Simulation summary

DFT (PBEsol) gives a 2D sheet of Fe₂SSe in P4mm, No. 99 (1 monolayer) a mean density of states in a window of roughly ±0.2 eV centred on E_F of 0.613 states/eV per atom.

DFT (PBEsol) predicts that Pt₂GeSi in Pmc2₁, No. 26 has a formation energy from the elements of -0.6 eV/atom.

Experimentally, Fe2O3 (haematite, R-3c) has a mean surface energy of 1.357 J/m² (surface free energy in vacuo). SevenNet-0 (machine-learned potential) gives a (0001) slab of Fe₂O₃ (ferric oxide) in R-3c, No. 167 (6.6 Å slab) a specific surface energy of 1.0 J m-2.

DFT (PBE) predicts that a (100) slab of NbP₂ (niobium diphosphide) in C2/m, No. 12 (3.9 Å slab) has a work function φ of 4.0 eV.

rSCAN predicts that a SnGe₂SeTe₂(11-20) slab in P3m1, No. 156 (4.2 Å slab) has an E_vac − E_CBM of 4.0 eV.

WC predicts that a CaAg(001) slab in Cmcm, No. 63 (7.0 Å slab) has a work function φ of 3.3 eV.

PBE0 gives Ca₂Ta₂O₇ (calcium pyrotantalate) in Fd-3m, No. 227 a calculated band gap E_g of 4.4 eV.

DFT-LDA gives Al₂B₂SbP₃ in Fmm2, No. 42 (remark: doubtful: it includes the strain energy of another functional's geometry) a formation energy referenced to the P-4m2 phases of AlBSb₂ and AlBP₂ of 46.11 meV per atom.

PET-OMat-S+D3(BJ) (machine-learned potential) gives a 2D sheet of hexagonal gallium(II) sulfide (layer count 4) a cleaving energy of 0.3 J m-2.

DFT (PBEsol) gives the Bi_S defect in a sheet of In₆TeSe₃S₂ (1 in every 6 substituted) a substitutional energy of 2.2 eV.

DFT (PBEsol) predicts that the neutral Vac_Hf defect (6-fold site) in Hf₃N₄ (hafnium(IV) nitride) in Fd-3m, No. 227 (28-atom supercell, N-rich conditions) (remark: doubtful) has a formation energy E_f of 7.6 eV.

DFT (PBEsol) predicts that EuMnCoAs₂ in I-4m2, No. 119 has a volume per atom of 16 Å^3/atom.

optB88-vdW predicts that the Pb_Sb defect (site 2 of 2) in Sb₄Se₃Te₃ in P-1, No. 2 (1 in every 12 substituted) (remark: doubtful: it includes the strain energy of another functional's geometry) has a substitutional energy of -0.4 eV.

DFT (PBEsol) gives Si₃C in P-4m2, No. 115 (ε_biaxial = +1.2%, strain plane (001)) a mean density of states in a window of roughly ±0.4 eV centred on E_F of 0.142 states/eV per atom.

MACE-MPA-0 (machine-learned potential) gives Ti₃GeO₈ in P3m1, No. 156 (remark: doubtful: the cell and its end members may not have kept one structure) a formation energy referenced to the P63/mmc phases of TiO₂ and GeO₂ of -21.06 meV per atom.

DFT (PBEsol) gives a neutral O vacancy (3-fold site) in LaYO3 in P3m1 (30-atom cell) an average outward breathing displacement of the defect's nearest neighbours of 0.074 Å and a largest host-atom relaxation distance of 0.454 Å.